First-principles data

Within BEEF-vdW, C₅H₁₀N₂NiO₈ [P1̄, No. 2] (external pressure of 4 GPa) is found to have a net moment of 0.08 μB/atom.
Mg3CoO6 [R-3] (on the lattice of Mg3IrO6) was studied in GGA-PBEsol, where its net moment equals 0.30 μB/atom.
Within WC, CuAl2-type iron distannide is found to have a net moment of 0.46 μB/atom.
PuGe (plutonium germanide) [Pnma, No. 62] (ε_biax = +0.5% in the (100) plane) was studied in HSE06, where its net moment equals 2.91 μB/atom.
Within r2SCAN+rVV10, intermetallic NbMnRuGa [F4̄3m, No. 216] (ε_biax = -4.5% in the (001) plane) is found to have a net moment of 0.74 μB/atom.
Within GGA-PBEsol, intermetallic CoNi₄Fe₃ [Cmm2, No. 35] is found to have a net moment of 1.46 μB/atom.
Co4PdPt3 [P-6m2] (on the lattice of Co4Ni3Pd) was studied in LDA, where its net moment equals 1.01 μB/atom.
In experiments on Ni0.75Pt0.25 (alloy), the saturation moment per atom is 0.44 μB. Within GGA-PBEsol, intermetallic Ni₃Pt [P6₃/mmc, No. 194] is found to have a net moment of 0.60 μB/atom.
Cr₂OTeI₂ [Pmmn, No. 59] (external pressure of 1 GPa) was studied in r²SCAN, where its net moment equals 1.03 μB/atom.
As measured, MnFeCoNi (fcc, Fm-3m) at ambient pressure has a saturation moment per atom of 0.19 μB (as-cast, not at 0 K). Within LDA, MnFeCoNi [I-4m2] (at 3 GPa) is found to have a net moment of 0.80 μB/atom.
Mn₆S₄SeTe [Cm, No. 8] (+1.5% strain applied along the [001] axis) was studied in SOGGA (remark: not the ground state), where its net moment equals 2.48 μB/atom.
BaAg2CuF8 [I-4] was studied in LDA, where its net moment equals 0.07 μB/atom.